Computed values

| crystal | space group | system | theory | remark | result |
|---|---|---|---|---|---|
| rhombohedral CaMnF6 | R-3, #148 | +1% (0001) biaxial strain | DFT (r2SCAN) | - | magnetization M 0.38 μ_B/atom |
| tetragonal TiGeSi | P4/mmm, #123 | - | DFT-LDA | - | mean density of states in a window of roughly ±0.2 eV centred on E_F 0.839 states/eV per atom |
| trigonal MgCdSSe | P3m1, #156 | +3% (0001) biaxial strain | DFT (r2SCAN) | without LO-TO splitting | top zone-centre optical mode 321 cm⁻¹ |
| tetragonal TiSi4C5 | I-4, #82 | +3.6% (001) biaxial strain | PET-MAD-S 1.6 (machine-learned potential) | - | average volume per atom 11.2 Å^3/atom |